Computed values

HISS run on arsenic dangling-bond site (2 Ga + 1 In back bonds) with extra H near the interface that Al2O3 forms with the (110) surface of In0.5Ga0.5As, 0.6 Å inside In0.5Ga0.5As from interface 1, the top In0.5Ga0.5As (110) surface capped by Al2O3 (remark: one site in one model; one charge is only metastable; a lower structure may be missing; the same calculation in HSE06 missed its lab check) finished: +1/0 trap level above the In0.5Ga0.5As valence band edge = -0.14 eV